Computed values

adsorbate-free Mo(110), reaction OMe* → O* + CH3* (ligand's decomposition on a metal; following MeOH → OMe* + H), surface supercell of 1.12 nm² / r2SCAN+rVV10 / zero-point vibrational energy (ZPVE) correction to the reaction energy -0.13 eV
ScF₃(100) at its fivefold site, reaction Sc* + 3 F* + 2 Ga(NMe2)3(g) → Sc vacancy + ScF(NMe2)2(g) + 2 GaF(NMe2)2(g) at a top Sc atom (originally bonded to 5 F), cell area 1.62 nm² / RPBE//r2SCAN+rVV10 (remark: r2SCAN+rVV10 missed its lab check on which materials etch; the vacancy's form may be peculiar to r2SCAN+rVV10) / overall ΔE per removed atom 5.47 eV
gas-phase dissociative electron attachment e⁻ + WO2(OiPr)2 → WO(OiPr)2 + O⁻ / PBE0-D3(BJ)//ωB97X-D3(BJ) (remark: not checked against measurements) / thermochemical threshold Eth(0 K) 5.59 eV
gas-phase dissociation SnF4(AsH3)⁺ (in loosely held pieces) → SnF4⁺ + AsH3 / ωB97M-V//ωB97X-D3(BJ) (remark: not checked against measurements) / ΔE_diss(0 K) 4.70 eV
OSG (SiCOH) with two methyl groups per three Si atoms (modeled as Si₂₇C₁₈O₄₅H₅₄), one H2 molecule, at the bottleneck of one simulation cell, centered 1.9 Å from the nearest atom of the unperturbed glass, shortest guest–host contact H···H 2.34 Å / rev-vdW-DF2 on r2SCAN+rVV10 geometries (remark: not checked against measurements; the glass is a bond-switching model) / Ea for permeation (highest transition state on the easiest route through the glass vs. the free gas) 0.01 eV / diffusion activation energy ED (maximum along the most favourable pathway through the glass, measured from the most stable site) 0.15 eV
hydrogen interstitial defect in amorphous In-Ga-Zn oxide of metal composition In:Ga:Zn = 4:1:1, 174-atom supercell, sample 3 / DD-PBE0 + transition-state theory with r2SCAN prefactors (remark: a learned potential made the glass; the activation energy is too high, to judge by measurements) / common logarithm of the defect's diffusion coefficient in cm² s⁻¹, charge state +1, 100 °C -19.4 / common logarithm of the defect's diffusion coefficient in cm² s⁻¹, charge state +1, 200 °C -15.6 / common logarithm of the defect's diffusion coefficient in cm² s⁻¹, charge state +1, 300 °C -13.0 / common logarithm of the defect's diffusion coefficient in cm² s⁻¹, charge state +1, 400 °C -11.2
rearranged OH-bearing amorphous InGaZnO₄ surface at an adsorbed HCl coverage of 1.7 nm⁻², cell area 1.16 nm² / r2SCAN+rVV10 (remark: a rebuilt layer, which a real surface needn't reach; one patch of a glass that a learned potential made) / Q_Bader (mean) of added Cl bound to 1 Ga -0.62 e / average Cl–Ga bond length of added Cl bonded to 1 Ga 2.179 Å
ferroelectric LiNbO₃ in R3c, Al interstitial defect, Δμi = 0 for all elements, relative to the elemental phases / r2SCAN with HSE06 band edges (remark: a lower state may be missing; the guest may have taken a host atom's site; not checked against measurements) / formation energy (EF = Eg/2) -5.74 eV / preferred defect charge q with the electron chemical potential at mid-gap 3 e
gaseous FeCl(CO)⁻, triplet, anion of: carbonylchloroiron / ωB97X-D3(BJ) / zero point energy (ZPE) 0.244 eV / harmonic wavenumber of the lowest-frequency vibration 84 cm-1 / highest harmonic vibrational frequency 1908 cm-1
missing O atom near the interface of amorphous Al₂O₃ with amorphous InGaZn₄O₇, 0.4 Å into the amorphous Al2O3 from interface 2, total charge +2, reaction: H in the O vacancy + H on a nearby anion → the vacancy + H2 / HSE06 + transition-state theory with a kT/h prefactor (remark: one path at one site in one model; more than one step, with one saddle converged; not checked against measurements) / log₁₀ of the forward reaction rate (s⁻¹) including zero-point energy at 125 °C 3.2 / log₁₀ of the forward reaction rate (s⁻¹) including zero-point energy at 400 °C 7.4
non-crystalline In–Ga–Zn oxide with [In]:[Ga]:[Zn] = 2:3:1, O atom (bonded to 2 In, 1 Ga and 1 Zn; 3.61 Å from the defect) at an O vacancy holding two H (charge +2; as one H on metal and a hydroxyl; the missing O was bonded to 1 In and 2 Ga; nearest metals Ga at 2.0 Å, In at 2.0 Å, Ga at 2.5 Å, Zn at 3.5 Å and Ga at 3.5 Å) / HSE06 on r2SCAN geometries (remark: such values missed their lab check; a learned potential made the glass) / ¹⁷O quadrupole coupling constant (C_Q) 3.77 MHz
cubic InP in F4̄3m, P vacancy, charge +2, spin 1/2, about C3v symmetry, nucleus: P with 4 In at 2.51 to 2.59 Å, 2.51 Å from the atom with the most spin, mean of 3 alike / r2SCAN on HSE06 geometries (remark: this charge is never the stable one; the isotropic part lacks core polarization) / ³¹P Fermi contact hyperfine constant 10.1 MHz / ³¹P dipolar HFC A_dip (A∥ = A_iso + 2A_dip) 7.17 MHz
isolated neutral Ar–Br diatomic system, lowest electronic state found, relative to the separated-atom limit / scalar-relativistic LDA (remark: not checked against measurements) / two-body interaction energy at 0.2 Å separation 11532.6 eV / two-body interaction energy at 0.25 Å separation 7051.4 eV / two-body interaction energy at 0.3 Å separation 4582.9 eV / two-body interaction energy at 0.35 Å separation 3151.7 eV / two-body interaction energy at 0.4 Å separation 2270.9 eV / two-body interaction energy at 0.45 Å separation 1661.9 eV
S substituting for Si at the Σ5 (310)[001] symmetric tilt grain boundary in fluorite CoSi2, 1.12 solute atoms per nm² / RPBE (remark: not checked against measurements; a lower structure may exist) / segregation energy from the same sort of site in bulk CoSi₂ (negative if bound) at the most stable site -1.25 eV
W in Im3̄m, La solute atom at an W lattice site, coherent TB on (112), / PBEsol on r2SCAN geometries (remark: not checked against measurements) / segregation energy at the site closest to the fault plane (negative = bound) -0.176 eV / segregation energy at the lowest-energy site near the fault (negative = bound) -0.671 eV
non-crystalline In–Ga–Zn oxide with [In]:[Ga]:[Zn] = 4:2:3, In atom (bonded to 5 O; 3.87 Å from the defect) at interstitial H (charge -1; as H on metal; nearest metals Zn at 1.8 Å, In at 1.9 Å, Zn at 3.0 Å, Zn at 3.1 Å and In at 3.2 Å) / DFT-r2SCAN (remark: such values missed their lab check, which had only other elements; a learned potential made the glass; usually not the lowest form at this charge) / ¹¹⁵In quadrupolar coupling constant C_Q 178 MHz / electric-field-gradient (EFG) asymmetry η 0.32
Si₂ON₂ in Cmc2₁, P dopant on an O site / DD-RSH-CAM (remark: a further charge may be stable; this method missed its lab check) / lowest stable charge state q -1 e
Si-terminated (021) surface of C49-TiSi₂ (indexed with a < c < b) with a layer of adsorbed Br atoms, A = 1.36 nm² / rev-vdW-DF2 (remark: not checked against measurements; at best metastable in rev-vdW-DF2; may be far too high, as forms that rebuild the surface were set aside) / mean energy of formation per adsorbate from Br₂(g) at 11.1 per nm² -1.33 eV
fluorinated (0001)-oriented alpha-phase Al₂O₃, fluorine areal density 10.2×10¹⁴ cm⁻², reaction Al* + 3 F* + SiH4(g) → Al vacancy + AlHF2(g) + SiH3F(g) at a top Al atom (originally bonded to 3 F and 3 O), 1.37 nm² supercell with the surface rebuilt / HSE06-D3(BJ)//r2SCAN+rVV10 (remark: r2SCAN+rVV10 missed its lab check on which materials etch; the starting site has a lower form; the surface has many rebuilt forms, and lower ones may exist) / overall ΔE per removed atom 4.98 eV
Pca21-phase ZrO₂ in which Si fills adjacent cation planes normal to a in turn, on 12.5% of the cation sites, no applied stress, Zr₂₈Si₄O₆₄ supercell, polarization reversed uniformly by way of the tetragonal phase / HSE06 on r2SCAN+rVV10 geometries (remark: not checked against measurements; the tetragonal structure is distorted; the reversed state isn't stable) / activation energy to reach the tetragonal phase 12.0 meV per formula unit
reaction Ru(C6H6)(chd)* → Ru(cyclo[CCHCHCHCHCH])(chd)* + H* on Ru(0001) precovered with 7.5 NH per nm², 1.59 nm² cell, chd: 1,3-cyclohexadiene / RPBE//rev-vdW-DF2 / TS energy vs. gas-phase reactant 1.75 eV
monoclinic (P21/c) ZrO₂ where Y and Ti occupy 12.5% and 6.25% of the cation sites and compensating vacancies occupy 3.12% of the O sites, 0 GPa, Zr₂₆Y₄Ti₂O₆₂ quasirandom supercell, single configuration / HSE06 on r2SCAN+rVV10 geometries (remark: not checked against measurements; the polar phase is strongly distorted) / energy referenced to the polar Pca21 structure -38.8 meV per formula unit
the gas-phase dissociative electron attachment e⁻ + MoH2Cl4 → MoH2Cl3 + Cl⁻ / PBE0-D3(BJ)//ωB97X-D3(BJ) (remark: not checked against measurements; the neutral has a lower form) / thermochemical threshold Eth(0 K) -1.60 eV
non-crystalline In–Ga–Zn oxide with [In]:[Ga]:[Zn] = 1:1:4, O atom (bonded to 1 Ga and 2 Zn; 3.94 Å from the defect) at an O vacancy (charge +2; the missing O was bonded to 1 In and 3 Zn; nearest metals Zn at 1.9 Å, Zn at 2.1 Å, In at 2.2 Å, Zn at 2.5 Å and Zn at 3.6 Å) / LAK on r2SCAN geometries (remark: such values missed their lab check; a learned potential made the glass) / ¹⁷O quadrupole coupling constant (C_Q) 4.65 MHz
the reaction Ir(EtCp)* + O* → Ir(cyclo[C(CHCH3)CHCHCHCH])* + OH* on Ir(211) / harmonic transition-state theory on r2SCAN+rVV10//rev-vdW-DF2 (remark: the same calculation in rev-vdW-DF2 missed its lab check on barriers) / log10 of the site-normalized forward rate constant in s⁻¹ at unit coverages, 200 °C 0.5 / log10 of the site-normalized forward rate constant in s⁻¹ at unit coverages, 300 °C 2.8 / log10 of the site-normalized forward rate constant in s⁻¹ at unit coverages, 400 °C 4.5 / common logarithm of the rate constant of the back reaction in s⁻¹ per site, at 300 °C and unit coverages -3.2
non-crystalline Si₃N₄ with 4.3 surface NH₂ and 4.3 surface NH per square nanometer, MoO2Cl2 adsorbed on a full inhibitor layer of 1,2-ethanedithiol (bound by ethanedithiol + NH2* → C2H5S2* + NH3; 3.4 per nm²), 1.16 nm² surface unit cell, gas-phase pressure of 10 Pa / transition-state theory on ωB97M-V//r2SCAN+rVV10 (remark: not checked against measurements; one patch of a glass that a learned potential made; the reference layer relaxed to a lower form; the slab has a lower form; with estimated vibrations) / log10 θeq of the intact molecule at 400 °C, neglecting reactions -8.5
gas-phase dissociation AsH2Et → AsH2 + C2H5 / ωB97M-V//ωB97X-D3(BJ) (remark: not checked against measurements) / bond dissociation energy D_0 2.55 eV
single layer of SnS-type SnSe, zigzag strain: +4%, armchair axis: fixed, ions relaxed, initial structure: polar / r2SCAN+rVV10 (remark: not checked against measurements) / valence band maximum relative to the vacuum above (at 0.78 of the way from Γ to X) -4.903 eV / conduction band minimum relative to the vacuum above (at 0.80 of the way from Γ to X) -3.408 eV
beta-Ga₂O₃ in C2/m, complex formed by a F dopant on an O site and a N dopant on an O site, net charge +1, electron spin 1/2, host O sites with 3 bonds to Ga averaging 1.91 Å and 3 averaging 1.87 Å, symmetry close to C1 / DFT-HSE06 / N↑ − N↓ summed over all F atoms 0.00 electrons / N↑ − N↓ summed over all Ga atoms -0.01 electrons / N↑ − N↓ summed over all N atoms 0.89 electrons / N↑ − N↓ summed over all O atoms 0.12 electrons
the gas-phase dissociation BH3(NH3) → BH2(NH3) + H / CCSD(T)//ωB97X-D3(BJ) (remark: not checked against measurements) / bond dissociation energy D_0 4.33 eV
regular B-N bond near the interface of h-BN on monolayer WSe2, 1.9 Å into the h-BN from interface 1, total charge 0, reaction: among the atoms of B-N + H2, a step that breaks H-H and forms B-H and N-H / r2SCAN+rVV10 + harmonic transition-state theory (remark: one path at one site in one model; a more direct path may be much lower; may include a change elsewhere in the stack; only H's modes are counted; no tunnelling; not checked against measurements) / hydrogen-to-deuterium isotope effect on the forward reaction rate at 125 °C 1.6 / hydrogen-to-deuterium isotope effect on the forward reaction rate at 400 °C 1.8 / reverse-rate isotope ratio, H over D, at T = 125 °C 3.9 / reverse-rate isotope ratio, H over D, at T = 400 °C 2.4
reaction CHCHCHCCHCHC* + O* → CCHCHCCHCHC* + OH* on the Rh(211) surface / harmonic transition-state theory on rev-vdW-DF2 (remark: this method missed its lab check on barriers) / log10 of the site-normalized forward rate constant in s⁻¹ at unit coverages, 200 °C -1.4 / log10 of the site-normalized forward rate constant in s⁻¹ at unit coverages, 300 °C 1.0 / log10 of the site-normalized forward rate constant in s⁻¹ at unit coverages, 400 °C 2.8 / common logarithm of the rate constant of the back reaction in s⁻¹ per site, at 300 °C and unit coverages -4.7